Calculations on Mn4Co3Ni in P4/mmm with PBEsol+SOC yield an average DOS within approximately ±0.2 eV of the Fermi level of 0.828 states/eV per atom, a maximum site-projected spin moment of 3.220 Bohr magnetons and a maximum absolute site-resolved orbital moment m_orb of 0.046 Bohr magnetons. Calculations on Ca2MoO5 in C2 with MGGAC (remark: doubtful) yield an electron effective mass of 7.94 m0. With HISS, we obtain for ZnInSn (110) in F-43m (thickness t = 4.6 Å) a work function φ of 4.23 eV. With r2SCAN meta-GGA, we obtain for NaSrAs (110) in F-43m (thickness t = 7.6 Å) an E_surf of 0.60 J/m2.